{"compound": "Pt3SnBi2 (110) surface", "space_group": "Cmcm, #63", "system": "sites: 1", "method": "RPA, on RPBE's structures", "E_ads(O) from the RPA [eV]": 1.17}
{"compound": "LuMgCuAs2 (11-20) surface", "space_group": "P3m1, #156", "system": "sites: 1", "method": "the study of adsorption in the RPA (on RPBE's orbitals and r2SCAN's structures)", "E_ads(O) from the RPA [eV]": -0.27}
{"compound": "CaBe2P2", "space_group": "P-3m1", "system": "(10-11) surface, sites: 1", "method": "RPA, on RPBE's structures", "E_ads(O) from the RPA [eV]": -0.13, "E_ads(S) from the RPA [eV]": -0.67, "E_ads(O) − E_ads(S) (RPA) [eV]": 0.54}